{"compound": "trigonal YScCu₂Ga₂", "space_group": "P3̄m1, no. 164", "method": "r2SCAN+SOC", "density of states within about 0.2 eV of the Fermi level [states/eV per atom]": 0.382}
{"compound": "tetragonal MgTa₂Zr", "space_group": "P4mm, no. 99", "system": "on the lattice of MgHf2Zr", "method": "r2SCAN", "density of states within about 0.2 eV of the Fermi level [states/eV per atom]": 1.141, "mean Fermi velocity [10⁵ m/s]": 2.384, "Drude plasma energy (mean over directions) [eV]": 3.427, "Drude plasma energy (in the basal plane) [eV]": 3.876, "Drude plasma energy (along c) [eV]": 2.280, "resistivity times mean free path, ρλ (mean over directions) [10⁻¹⁶ Ω m²]": 13.57}
{"compound": "orthorhombic Rh₃AsP", "space_group": "I2₁2₁2₁, no. 24", "system": "+2.4% biaxial strain in the (100) plane", "method": "r2SCAN", "density of states within about 0.2 eV of the Fermi level [states/eV per atom]": 0.474, "energy relative to the unstrained cell [meV/atom]": 15.80, "mean in-plane stress, positive in tension [GPa]": 6.954}
{"compound": "ScAgSiSn", "space_group": "Pmmm", "method": "WC", "density of states within about 0.2 eV of the Fermi level [states/eV per atom]": 0.442, "mean Fermi velocity [10⁵ m/s]": 6.618}